DFT results

PBEsol run on OH-terminated α-cristobalite SiO2(101) with 4.9 single Si-OH groups per nm², band of the Si-O stretch of OH bonded to Si (mixed with the bend of OH bonded to Si; motion of the slab's own bonds; 6 modes per cell) at the reacting site before the step O-H* + SiMe3(OEt) → O-SiMe2(OEt)* + CH4, cell area 1.6 nm² finished: mean length of the stretching bonds = 1.641 Å